Simulation summary

crystal; space group; system; functional; remark; electron band mass [mₑ]; lab value
monoclinic CH₇N₇O₄; Pc, monoclinic; under biaxial strain of -2% in the (001) plane; r2SCAN+D4; doubtful; 6.05; -
CaY2ZrO6; R3; +2.25% shear strain between [0001] and [11-20]; PBEsol; -; 0.66; -
tetragonal AgSc₄AlSe₈; P4̄2m, tetragonal; +2.4% axial strain in the [100] direction; r²SCAN; -; 2.07; -
C12H16Cl4N2O6Pt; P-1; at 8 GPa; HISS; -; 1.23; -
rhombohedral LaTlTe₂; R3̄m, rhombohedral; -; PBEsol; -; 0.65; -
ilmenite-type ZnSiO₃; R3̄, rhombohedral; +2.4% axial strain in the [0001] direction; PBEsol; -; 0.33; -
tetragonal BeGa₂Te₄; I4̄, tetragonal; ε_biax = +2% in the (001) plane, all other strains zero; LDA; doubtful; 0.25; -
hexagonal Sb₂Si₃S₉; P6₃/m, hexagonal; ε_biax = +2% in the (0001) plane, all other strains zero; r2SCAN+D3(BJ); -; 0.81; -
rhombohedral K₄CuBr₅; R3m, rhombohedral; -; LDA; doubtful: it relaxed to a cell whose proportions differ from the given one's by over 8%; 0.41; -
tetragonal MgHgGe₂P₄; I4̄, tetragonal; +1.2% axial strain in the [001] direction; PBEsol; -; 0.10; -
rhombohedral HgMg₃S₃Te; R3m, rhombohedral; -; mTASK; -; 0.60; -
tetragonal Pb₂ZrO₂Se₂; I4/mmm, tetragonal; +1% axial strain in the [110] direction; PBEsol; -; 0.26; -
C7H3F2P; P21/m; -; r2SCAN+D3(BJ); -; 2.67; -
orthorhombic Sr₂Ca₂SiGe; Imma, orthorhombic; ε_biax = +3% in the (001) plane, all other strains zero; GLLB-SC; -; 0.36; -
trigonal RbNaGeF₆; P312, trigonal; -; PBEsol; -; 0.67; -
trigonal Li₂ThBi₂; P3̄m1, trigonal; at 3 gigapascals; TM; doubtful: the gap is so narrow that the bands may be inverted; 0.28; -
trigonal ZrTi₂Pt₃Si₃; P3m1, trigonal; under biaxial strain of -1% in the (0001) plane; r²SCAN; -; 0.50; -
tetragonal CsKVF₂Br₄; I4̄m2, tetragonal; -; PBEsol; doubtful; 7.47; -
rhombohedral Pb₃CdSnTe₅; R3m, rhombohedral; under biaxial strain of -0.8% in the (0001) plane; r²SCAN; -; 0.13; -
Cd3Hg2S5; Imm2; -; PBEsol; doubtful: the gap is so narrow that the bands may be inverted; 0.04; -
monoclinic SiO₂; Cc, monoclinic; under biaxial strain of -0.75% in the (001) plane; HSE06; -; 0.56; SiO2 (amorphous): electron mass = 0.5 m_e (film, tunnelling effective mass, thermally grown thin oxide, Fowler-Nordheim tunnelling)
orthorhombic AuIF₆; Immm, orthorhombic; -; vdW-DF3-opt2; doubtful; 0.55; -
monoclinic C₅RuSe₅; C2/c, monoclinic; -; r2SCAN+rVV10; -; 2.90; -
orthorhombic MgCd₂ZnTe₄; Pmm2, orthorhombic; -; AM05; -; 0.10; -